{"compound": "(CH3)2NNH2 on CH2CHCH2-precovered Mo(110) (2.7 CH2CHCH2/nm²)", "system": "in-plane cell area 1.12 nm²", "method": "rev-vdW-DF2", "shortest interfacial N–Mo bond, adsorbate N to surface Mo [angstrom]": 2.34, "adsorbate C–N bond length [angstrom]": 1.46, "d(N–N) in the adsorbate [angstrom]": 1.45}